## BaLaCuSe2S (Cmcm)
r2SCAN+rVV10 results
rms displacement of Cu along the a axis at 298 K: 0.179 Å
Cu rms displacement from equilibrium along b, ⟨u_b²⟩^(1/2), at 298 K: 0.123 Å
Cu c-axis RMS displacement at 298 K: 0.107 Å
rms displacement of Se along the a axis at 298 K: 0.091 Å
Se rms displacement from equilibrium along b, ⟨u_b²⟩^(1/2), at 298 K: 0.095 Å
Se c-axis RMS displacement at 298 K: 0.103 Å